Computed values

[ωB97M-V/SMD//B3LYP-D4] Hf-N scission by H3PO4 at an oxidized Hf nitride surface (aqueous, cluster model HfF3-NHHf(OH)3), 3 extra explicit H2O, [etchant] = 1 M, incoming ligand coordinates to the metal first (remark: this method missed its lab check; the change with temperature is unreliable; the metal has fewer neighbors than in many solids, so may react far more easily than its film; the metal may hold too few waters; ωB97M-V's barriers on metals are below measured ones; forms with a further bridge, which can be much lower, were left out): activation free energy at 80 °C (largest rise from the reactants or any earlier minimum) = 67.5 kJ mol⁻¹, log₁₀(k_TST/s⁻¹) per bond (80 °C, [etchant] = 1 M) = 2.9, activation free energy at 160 °C (largest rise from the reactants or any earlier minimum) = 67.6 kJ mol⁻¹, log₁₀(k_TST/s⁻¹) per bond (160 °C, [etchant] = 1 M) = 4.8
[ωB97M-V/SMD//B3LYP-D4] wet-etch step in which aqueous F⁻ breaks the Si-Ge bond of the SiGe cluster model Si(OH)F2-GeH3, 3 additional explicit water molecules, 1 M etchant, associative mechanism (remark: this method missed its lab check; the change with temperature is unreliable; ωB97M-V's barriers for Ge and SiGe are far above those from measured etch rates): activation free energy at 80 °C (largest rise from the reactants or any earlier minimum) = 50.6 kJ mol⁻¹, log₁₀(k_TST/s⁻¹) per bond (80 °C, [etchant] = 1 M) = 5.4
[ωB97M-V/SMD//B3LYP-D4] aqueous-phase Si–P bond scission in the cluster model Si(OH)3–PH2 of P-doped Si, etchant HF2⁻, 3 additional explicit water molecules, 1 M etchant, associative mechanism (remark: this method missed its lab check; the change with temperature is unreliable): activation free energy at 80 °C (largest rise from the reactants or any earlier minimum) = 55.8 kJ mol⁻¹, log₁₀(k_TST/s⁻¹) per bond (80 °C, [etchant] = 1 M) = 4.6
[ωB97M-V/SMD//B3LYP-D4] solution-phase oxidation by HO2⁻ of the Si–Ge linkage in Si(GeH3)(OH)2–GeH3 (a cluster mimicking SiGe, with water as solvent), no additional explicit water molecules, 1 M etchant, stepwise oxidation (remark: this method missed its lab check; the change with temperature is unreliable; with so few waters the barrier may be far off; ωB97M-V's barriers for Ge and SiGe are far above those from measured etch rates): activation free energy at 80 °C (largest rise from the reactants or any earlier minimum) = 31.5 kJ mol⁻¹, log₁₀(k_TST/s⁻¹) per bond (80 °C, [etchant] = 1 M) = 8.2
[ωB97M-V/SMD//B3LYP-D4] H3PO4 attack on a TaO(OH)2-OTaO(OH)2 cluster representing Ta2O5 with Ta–O bond rupture in aqueous medium, 4 extra explicit H2O, [etchant] = 1 M, incoming ligand coordinates to the metal first (remark: this method missed its lab check; the change with temperature is unreliable; the metal has fewer neighbors than in many solids, so may react far more easily than its film; the metal may hold too few waters; ωB97M-V's barriers on metals are below measured ones; forms with a further bridge, which can be much lower, were left out): activation free energy at 80 °C (largest rise from the reactants or any earlier minimum) = 64.2 kJ mol⁻¹, log₁₀(k_TST/s⁻¹) per bond (80 °C, [etchant] = 1 M) = 3.4, activation free energy at 160 °C (largest rise from the reactants or any earlier minimum) = 66.0 kJ mol⁻¹, log₁₀(k_TST/s⁻¹) per bond (160 °C, [etchant] = 1 M) = 5.0
[ωB97M-V/SMD//B3LYP-D4] Si-N bond breaking by 2 HF (aqueous, Si3N4 cluster model Si(NH2)(OH)2-NH2), microsolvated by 3 additional H2O, c(preassociated etchant) = 1 mol/L, associative path (remark: this method missed its lab check; the change with temperature is unreliable; ωB97M-V's Si-N barriers are far below those from measured etch rates): activation free energy at 80 °C (largest rise from the reactants or any earlier minimum) = 39.1 kJ mol⁻¹, per-bond log10 TST rate (rate in s⁻¹) for 1 M preassociated etchant at T = 80 °C = 7.1
[ωB97M-V/SMD//B3LYP-D4] Si–O bond cleavage in Si(OSiH3)(OH)2-OH (a cluster model of SiO2) by aqueous F⁻ in the presence of NH4⁺, microsolvated by 3 additional H2O, c(preassociated etchant) = 1 mol/L, associative path (remark: this method missed its lab check; the change with temperature is unreliable): activation free energy at 80 °C (largest rise from the reactants or any earlier minimum) = 63.6 kJ mol⁻¹, per-bond log10 TST rate (rate in s⁻¹) for 1 M preassociated etchant at T = 80 °C = 3.5
[ωB97M-V/SMD//B3LYP-D4] aqueous cleavage of the Si-O bond of SiF3-OAl(OH)3⁻ (a cluster model of a silicate of Al) by acid hydrolysis with H3O⁺, 3 additional explicit water molecules, 1 M etchant, associative mechanism (remark: this method missed its lab check; the change with temperature is unreliable; the metal has fewer neighbors than in many solids, so may react far more easily than its film; the metal may hold too few waters; forms with a further bridge, which can be much lower, were left out): activation free energy at 80 °C (largest rise from the reactants or any earlier minimum) = 44.4 kJ mol⁻¹, log₁₀(k_TST/s⁻¹) per bond (80 °C, [etchant] = 1 M) = 6.3, activation free energy at 160 °C (largest rise from the reactants or any earlier minimum) = 59.1 kJ mol⁻¹, log₁₀(k_TST/s⁻¹) per bond (160 °C, [etchant] = 1 M) = 5.8
[ωB97M-V/SMD//B3LYP-D4] aqueous cleavage of the Si-C bond of Si(OH)3-C2H5 (a cluster model of a low-k film, as made or after a plasma) by acid hydrolysis with H3O⁺, dissociative mechanism, 3 additional explicit waters, etchant concentration 1 mol/L (remark: this method missed its lab check; the change with temperature is unreliable; probably too high, as the hydronium must stay beside the bond): activation free energy at 80 °C (largest rise from the reactants or any earlier minimum) = 181.9 kJ mol⁻¹, log₁₀(k_TST/s⁻¹) per bond (80 °C, [etchant] = 1 M) = -14.0, activation free energy at 160 °C (largest rise from the reactants or any earlier minimum) = 197.5 kJ mol⁻¹, log₁₀(k_TST/s⁻¹) per bond (160 °C, [etchant] = 1 M) = -10.9
[ωB97M-V/SMD//B3LYP-D4] wet-etch step in which aqueous H3O⁺ breaks the Si-Br bond of Si(SiH3)3-Br (a model cluster for silicon previously etched with a halogen) by acid hydrolysis, no explicit water beyond the model, etchant concentration 1 mol·L⁻¹, direct mechanism, no adduct formed (remark: this method missed its lab check; the change with temperature is unreliable; with so few waters the barrier may be far off): activation free energy at 80 °C (largest rise from the reactants or any earlier minimum) = 206.1 kJ mol⁻¹, log₁₀(k_TST/s⁻¹) per bond (80 °C, [etchant] = 1 M) = -17.6, activation free energy at 160 °C (largest rise from the reactants or any earlier minimum) = 216.6 kJ mol⁻¹, log₁₀(k_TST/s⁻¹) per bond (160 °C, [etchant] = 1 M) = -13.2
[ωB97M-V/SMD//B3LYP-D4] Si–N bond cleavage in Si(CH3)3-NHSiH3 (SiCN cluster model) by HO2⁻ in aqueous solution with the anion's O–O bond left intact, microsolvated by 3 additional H2O, c(etchant) = 1 mol/L, direct path without an adduct (remark: this method missed its lab check; the change with temperature is unreliable; ωB97M-V's Si-N barriers are far below those from measured etch rates): activation free energy at 80 °C (largest rise from the reactants or any earlier minimum) = 92.3 kJ mol⁻¹, log₁₀(k_TST/s⁻¹) per bond (80 °C, [etchant] = 1 M) = -0.8
[ωB97M-V/SMD//B3LYP-D4] wet-etch step in which aqueous F⁻ breaks the Al-N bond of the AlN cluster model Al(NH2)2(NH3)-NHAl(NH2)2(NH3), 3 extra explicit H2O, [etchant] = 1 M, incoming ligand coordinates to the metal first (remark: this method missed its lab check; the change with temperature is unreliable; the metal has fewer neighbors than in many solids, so may react far more easily than its film; the metal may hold too few waters; ωB97M-V's barriers on metals are below measured ones; forms with a further bridge, which can be much lower, were left out): activation free energy at 80 °C (largest rise from the reactants or any earlier minimum) = 62.6 kJ mol⁻¹, log₁₀(k_TST/s⁻¹) per bond (80 °C, [etchant] = 1 M) = 3.6
[ωB97M-V/SMD//B3LYP-D4] aqueous oxidation of the Si-Sb bond of SiH2(OH)-SbH2 (a cluster model of antimony-doped silicon) by H2O2 with F⁻, 3 additional explicit water molecules, 1 M preassociated etchant, stepwise oxidation (remark: this method missed its lab check; the change with temperature is unreliable): activation free energy at 80 °C (largest rise from the reactants or any earlier minimum) = 77.5 kJ mol⁻¹, per-bond log10 TST rate (rate in s⁻¹) for 1 M preassociated etchant at T = 80 °C = 1.4
[ωB97M-V/SMD//B3LYP-D4] NH2O⁻ attack on cluster-modeled low-k organosilicate (Si(OH)2F-CH3) in water with Si-C bond rupture, 3 additional explicit water molecules, 1 M etchant, associative mechanism (remark: this method missed its lab check; the change with temperature is unreliable; B3LYP-D4 and ωB97M-V disagree, so the saddle may be misplaced): activation free energy at 80 °C (largest rise from the reactants or any earlier minimum) = 145.0 kJ mol⁻¹, log₁₀(k_TST/s⁻¹) per bond (80 °C, [etchant] = 1 M) = -8.6
[ωB97M-V/SMD//B3LYP-D4] aq. H2O2 oxidation of Cd(OH)(H2O)2-SeH (Cd-Se bond, CdSe cluster model), 3 extra explicit H2O, [etchant] = 1 M, multistep oxidation pathway (remark: this method missed its lab check; the change with temperature is unreliable; probably too high, as this functional overestimates saddles with a long O-O bond; the metal has fewer neighbors than in many solids, so may react far more easily than its film; the metal may hold too few waters; ωB97M-V's barriers on metals are below measured ones): activation free energy at 80 °C (largest rise from the reactants or any earlier minimum) = 121.2 kJ mol⁻¹, log₁₀(k_TST/s⁻¹) per bond (80 °C, [etchant] = 1 M) = -5.1
[ωB97M-V/SMD//B3LYP-D4] aqueous reaction of OH⁻ and N(CH3)4⁺ with Si(NH2)(OH)2-N(SiH3)2 (a model cluster for Si3N4) that breaks the Si–N bond, microsolvated by 3 additional H2O, c(preassociated etchant) = 1 mol/L, associative path (remark: this method missed its lab check; the change with temperature is unreliable; ωB97M-V's Si-N barriers are far below those from measured etch rates): activation free energy at 80 °C (largest rise from the reactants or any earlier minimum) = 58.1 kJ mol⁻¹, per-bond log10 TST rate (rate in s⁻¹) for 1 M preassociated etchant at T = 80 °C = 4.3